Computed values

rhombohedral Nb3W2Mo2 (space group #166) by HISS -> volume 16 Å3/atom
cubic perovskite SrTaO3 (space group Pm-3m), +3% biaxial strain in the (110) plane by PET-MAD-S 1.6 (machine-learned potential) -> volume 13 Å3/atom